1. diamond cubic Si, complex formed by a F interstitial defect and substitutional Au, charge +1, spin 1/2, about Cs symmetry, nucleus: Au with 6 Si at 2.44 to 2.91 Å and 1 F at 2.57 Å, part of the defect, 2.46 Å from the atom with the most spin: DD-PBE0 on HSE06 geometries (remark: transition-metal guests' couplings missed their lab check) isotropic ¹⁹⁷Au hyperfine coupling a -52.5 MHz, axial ¹⁹⁷Au hyperfine coupling b (A∥ = a + 2b) 13.3 MHz